First-principles data

crystal; symmetry; case; method; remark; result
Pt2NiCoRu2V2; Pmmm; (2,2) superlattice; MACE-MPA-0 (machine-learned potential); -; volume 13.3 Å³/atom
ordered ScHf2As0.5P0.5; Amm2; (1,1) superlattice; SevenNet-l3i5 (machine-learned potential); -; elastic Debye temperature 249.2 K
AgAuIn2 intermetallic; P2_1/c; (2,2) superlattice; r2SCAN; -; "mean distance from Au to its 8 nearest neighbours 2.887 Å; mean distance from Ag to its 8 nearest neighbours 2.908 Å"
Pb2Hg2S3Se; R3m; -; HSE06; -; formation energy -0.28 eV/atom
barium lithium copper oxide (BaLiCuO2); Imma; (1,1) superlattice; r2SCAN; -; formation energy -1.84 eV/atom
GaTeSiAs; -; nanosheet, double layer, interlayer rotation 180°, Te at the Si top site; HSE06+D3; doubtful; ionization potential 5.78 eV
LaCl2I; P21/m; -; PBEsol; -; "shear modulus (Hill average) 17.10 GPa; Young's modulus (Hill average) 43.37 GPa; highest zone-centre vibration of the computed cell 229.0 cm⁻¹; Poisson's ratio (Hill average) 0.268; longitudinal speed of sound in a polycrystal 3.345 km/s; transverse speed of sound in a polycrystal 1.882 km/s"
SrMg2Cu intermetallic; Cmcm; -; BEEF-vdW; -; density of states within about 0.4 eV of the Fermi level 0.552 states/eV per atom
TaTiRu2 intermetallic; Pmma; (1,1) superlattice; PET-MAD-S 1.6 (machine-learned potential); -; volume 15.4 Å³/atom
RhLaBN; P4/nmm; -; r2SCAN; -; density of states within about 0.4 eV of the Fermi level 0.199 states/eV per atom
lead cadmium tin selenide (Pb2CdSnSe4); P2/m; -; SOGGA; -; volume 25.9 Å³/atom
MgZnSe2; Cmmm; 1 + 1 superlattice; MACE-MPA-0+D3(BJ) (machine-learned potential); -; formation energy -0.90 eV/atom
LuHBr2; P6_3/mmc; -; TASK; -; calculated band gap 4.89 eV
EuLiTeH; P4/nmm; -; mBEEF; -; magnetic moment 1.75 μB/atom
TaVNi6 intermetallic; P2_1/m; (2,2) superlattice; r2SCAN; -; volume 11.5 Å³/atom
Hf3Zr3N2; R32; 1 + 1 superlattice; SevenNet-l3i5 (machine-learned potential); -; bulk modulus 134 GPa
Al2In2PNSb2; P-4m2; (2,2) superlattice; r2SCAN; -; volume 23.9 Å³/atom
gadolinium indium oxide (GdInO3); P-3m1; (2,2) superlattice; DSH; -; largest spin moment on one atom 6.923 μB
V2FeRu intermetallic; Pmma; (4,4) superlattice; PBEsol; -; "density of states within about 0.4 eV of the Fermi level 1.280 states/eV per atom; spin polarisation near the Fermi level 25.97 %; largest spin moment on one atom 1.275 μB"
LiNbRuPb intermetallic; F-43m; -; LC-ωPBE; -; calculated band gap 5.19 eV
ordered GaP0.5As0.5; Cm; -; PBEsol; -; hole mass (harmonic mean over directions) 0.189 m_e
ordered Hf0.5Ti0.5In0.5Al0.25Ga0.25; Pmm2; (1,1) superlattice; MVS; -; density of states within about 0.4 eV of the Fermi level 0.670 states/eV per atom
ordered Mg2Zn1.5Cd1.5Co; R-3m; (1,1) superlattice; BLYP; -; "density of states within about 0.4 eV of the Fermi level 0.523 states/eV per atom; spin polarisation near the Fermi level -9.46 %; largest spin moment on one atom 0.458 μB"
sodium thulium selenide (NaTmSe2); R-3m; -; HSE06; -; largest spin moment on one atom 1.957 μB